When peretaite (CaSb4O4(SO4)2(OH)2·2H2O) is calculated with r2SCAN + spin-orbit coupling, the spin-splitting energy ΔE (VB) is 0.00 meV, the spin-splitting coefficient αVB is 0.00 eV Å, the spin splitting ΔCB is 0.00 meV and the spin-splitting strength α in the conduction band is 0.00 eV Å.